{"compound": "Ge₂O₈TiZr", "space_group": "Immm", "method": "LDA", "calculated electronic band gap [eV]": 1.42}
{"compound": "CaCuO2", "space_group": "P4/mmm", "system": "-2% uniaxial strain along [100]", "method": "HSE06", "calculated electronic band gap [eV]": 0.00, "lab value": "unstrained CaCuO2 (P4/mmm): band gap 1.5 eV"}
{"compound": "Al₃Ni₂Y", "space_group": "P6/mmm", "method": "LDA (VWN)", "calculated electronic band gap [eV]": 0.00}
{"compound": "N₂SiZn", "space_group": "P3m1", "method": "LDA", "calculated electronic band gap [eV]": 0.89}
{"compound": "Ge₂Ni", "space_group": "Fm3̄m", "method": "GW (G₀W₀@PBE)", "calculated electronic band gap [eV]": 0.00}
{"compound": "CCa₂Fe₂Ge₂", "space_group": "C2/m", "method": "LDA", "calculated electronic band gap [eV]": 0.00}
{"compound": "S₃Se₃Sn₂Zr", "space_group": "P3m1", "system": "biaxial ε_∥ = +0.5%, (0001) plane", "method": "DD-r2SCANH", "calculated electronic band gap [eV]": 1.51}
{"compound": "I₃In₂Na", "space_group": "Immm", "system": "biaxial ε_∥ = -1.5%, (010) plane", "method": "PBE0+SOC", "calculated electronic band gap [eV]": 2.58}
{"compound": "Cd₄Hg₃S₆Se", "space_group": "R3m", "system": "under 1 GPa pressure", "method": "B3PW91", "calculated electronic band gap [eV]": 1.03}
{"compound": "Al₅Sr₂Zn₃", "space_group": "P4̄m2", "method": "HISS", "calculated electronic band gap [eV]": 0.00}
{"compound": "zinc-blende InP", "method": "r2SCAN+D3(BJ)", "calculated electronic band gap [eV]": 1.01, "lab value": "band gap 1.34 eV (zinc blende, 300 K)"}
{"compound": "CaHfO₃", "space_group": "R3̄", "method": "HSE06", "calculated electronic band gap [eV]": 6.67}
{"compound": "AgAsGa₂Se₂", "space_group": "I4̄m2", "method": "PBEsol", "calculated electronic band gap [eV]": 0.00}
{"compound": "CdS₂Zn", "space_group": "P4̄m2", "system": "under uniaxial strain of +1.6% in the [001] direction, other dimensions fixed", "method": "HSE06", "calculated electronic band gap [eV]": 2.29}
{"compound": "As₂Mo₅P₃", "space_group": "P6̄m2", "system": "same cell size and shape as Ta₅As₂P₃", "method": "HSE06", "calculated electronic band gap [eV]": 0.00}
{"compound": "NaSe", "space_group": "P1̄", "system": "same cell size and shape as NaS", "method": "r2SCAN", "calculated electronic band gap [eV]": 0.97}
{"compound": "Cr₂Ir₆MoZn₃", "space_group": "Cmmm", "method": "HSE06", "calculated electronic band gap [eV]": 0.00}
{"compound": "KAlTe2", "space_group": "I-42d", "method": "HSE06", "calculated electronic band gap [eV]": 2.97}
{"compound": "CdI₆Pb₂", "space_group": "P3̄1m", "system": "-2.25% (0001) biaxial strain, out-of-plane dimension fixed", "method": "HSE06+D3", "calculated electronic band gap [eV]": 3.09}
{"compound": "CaF₆Pb", "space_group": "Fm3̄m", "system": "under 6 GPa pressure", "method": "evGW0@PBEsol", "calculated electronic band gap [eV]": 8.34}
{"compound": "CaCu₂Pt₃", "space_group": "P6/mmm", "system": "same cell size and shape as BaPt₃Cu₂", "method": "HSE12s+SOC", "calculated electronic band gap [eV]": 0.00}
{"compound": "Ag2InAlO4", "space_group": "P-3m1", "method": "r2SCANh", "calculated electronic band gap [eV]": 1.89}
{"compound": "Cd2SiGeN4", "space_group": "I-4", "method": "LDA", "calculated electronic band gap [eV]": 1.58}
{"compound": "CdCoMnNi", "space_group": "F4̄3m", "method": "HSE06", "calculated electronic band gap [eV]": 0.00}
{"compound": "Pd2InHf", "space_group": "Cmmm", "method": "HSE06", "calculated electronic band gap [eV]": 0.00, "lab value": "Pd2InHf (Heusler, Fm-3m): band gap 0 eV (a metal, no gap)"}
{"compound": "ThSi2-type Si₂Y", "space_group": "I4₁/amd", "system": "+3% uniaxial strain parallel to [100]", "method": "HSE06", "calculated electronic band gap [eV]": 0.00, "lab value": "unstrained Si2Y (phase not stated): band gap 0 eV (metallic, no gap)"}
{"compound": "Al₂InN₃", "space_group": "P3̄m1", "system": "under 6 GPa pressure", "method": "HSE06", "calculated electronic band gap [eV]": 4.02}
{"compound": "AlO₄V", "space_group": "F4̄3m", "method": "PBE0-1/3", "calculated electronic band gap [eV]": 6.69}
{"compound": "TiSi3C4", "space_group": "P3m1", "system": "+2.4% uniaxial strain along [1-100]", "method": "M08-HX", "calculated electronic band gap [eV]": 3.74}
{"compound": "In₂O₃S₃Si₂", "space_group": "P1", "method": "PBEsol", "calculated electronic band gap [eV]": 1.58}
{"compound": "H₂IRb", "space_group": "Pmmn", "system": "same cell size and shape as CsH₂I", "method": "PBEsol0", "calculated electronic band gap [eV]": 5.92}
{"compound": "Mg₄NiRh", "space_group": "I422", "method": "HISS", "calculated electronic band gap [eV]": 0.00}